Calculated properties

## 180° polarization domain wall on (10-10) in wurtzite-structure Ga0.583Y0.417N, the zigzag inversion boundary IDB*, one random arrangement of 216 sites
r2SCAN on r2SCAN+rVV10 geometries results
remark: not checked against measurements; the walls aren't all flat
domain wall formation energy per unit area: 146 mJ/m²
average barrier to domain-wall displacement by one step with the wall constrained to stay planar: 213 mJ/m²

## Ta (space group Im-3m), in uniaxial strain normal to (111), lateral lattice held
DFT-r2SCAN results
remark: past the first instability in r2SCAN
true stress σ at a tensile strain of 45%: 36.6 GPa
true stress σ at a tensile strain of 48%: 36.4 GPa
true stress σ at a tensile strain of 51%: 36.1 GPa
true stress σ at a tensile strain of 54%: 35.7 GPa

## monoclinic As2Te3, point defect Ta_i
DD-RSH-CAM results
remark: this charge state isn't settled
nearest-neighbour distance dNN of Ta (neighbour: Te), charge +5: 2.62 Å
nearest-neighbour distance dNN of Ta (neighbour: Te), charge +3: 2.56 Å
nearest-neighbour distance dNN of Ta (neighbour: As), charge +1: 2.65 Å
nearest-neighbour distance dNN of Ta (neighbour: As), charge 0: 2.66 Å

## P21/c ZrO2 with 3.12% of the cations replaced by Sc and 3.12% by V, stress-free, one quasi-random Zr30ScVO64 cell
DFT-HSE06 results
remark: not checked against measurements
orientationally averaged ε∞: 4.56

## CH3C(CH3)O adsorbed on C54-TiSi2(111) with Si termination
rev-vdW-DF2 results
remark: this method missed its lab check on binding energies
G_ads (harmonic), 10 Pa, 200 °C: 0.28 eV
G_ads (harmonic), 10 Pa, 300 °C: 0.57 eV
G_ads (harmonic), 10 Pa, 400 °C: 0.86 eV

## gaseous Zn(OH)(Me-amd), name: (N,N'-dimethylacetamidinato)(hydroxo)zinc
ωB97M-V//ωB97X-D3(BJ) results
contribution of nitrogen 2p atomic orbitals to the molecular orbital that loses an electron on vertical ionization: 86 %
contribution of hydrogen 1s atomic orbitals to the molecular orbital that loses an electron on vertical ionization: 10 %
r_rms of the orbital vacated on vertical ionisation: 1.8 Å

## amorphous Si3N4 with surface densities of 4.3 NH2 and 4.3 NH per nm², MoCl5 adsorbed on a full inhibitor layer of benzenethiol (bound by PhSH + NH2* → C6H5S* + NH3; 3.4 per nm²), less one molecule per cell,, 1.16 nm² cell, gas at 10 Pa
transition-state theory on rev-vdW-DF2//r2SCAN+rVV10 results
remark: not checked against measurements; one patch of a glass that a learned potential made; the slab has a lower form; with estimated vibrations
log10 of the equilibrium site occupancy (fraction of sites) by the intact molecule at 400 °C, neglecting reactions: -7.0

## amorphous Al2O3 with 7.2 OH/nm², (dimethylamino)dimethyl(3,3,3-trifluoropropyl)silane adsorbed, 1.11 nm² cell
HSE06-D3(BJ)//r2SCAN+rVV10 results
remark: not checked against measurements; one patch of a glass that a learned potential made; the slab has a lower form
ΔE_ads for the molecularly adsorbed state (negative = stable): -1.34 eV

## freestanding (001)-oriented brookite (Pbca) TiO2 film 4 cation layers thick, indexed on a 9.2 × 5.4 × 5.1 Å cell, bare
one-shot HSE06 on r2SCAN+rVV10 orbitals and geometries results
remark: not checked against measurements; one-shot gaps come out too wide in this compound; the k-mesh can miss a band edge
bulk-referenced electron affinity (average of the two surfaces): 3.88 eV

## clean monoclinic HfO2(-111) surface, surface Hf atom (bonded to 5 O, and to F of the adsorbate; 1.2 Å below the adsorbate-free surface's top heavy atom) beside reacted WF6 (split into F5W (on Hf and O) and F (on Hf)), coverage 0.76 per nm²
PBEsol ΔSCF on r2SCAN+rVV10 geometries results
remark: its lab check passed, but had no case like this; its calibration, in a metal, may not carry over; other products may be lower; less sure for a transition metal in a compound
Hf 4f7/2 core-level binding energy (CLBE, from the surface's pre-adsorption vacuum level, aligned to one measured peak): 21.66 eV

## surface decomposition of CH3NH2* to CH3NH* + H* on the Si termination of CoSi2(111)
RPBE//rev-vdW-DF2 results
forward barrier Ea,fwd, referenced to the adsorbed reactant: 1.02 eV
ETS − E(gas-phase reactant): 0.44 eV

## Y2Si2O7 in the amorphous state, reaction Si-O + H2O → Si-OH + H-O of one molecule with one Si-O bond, at one 1.64 Å bond picked as typical, with the attacked Si bonded to 4 O, and the leaving O to 1 Si and 2 Y at angles of 97° and 124° to the bond
r2SCAN on r2SCAN+rVV10 geometries results
remark: not checked against measurements; a learned potential made the glass; other bonds change too; the search is unsure in glasses with a metal
pre-reactive complex energy relative to the separated reactants (free molecule and empty glass): 0.28 eV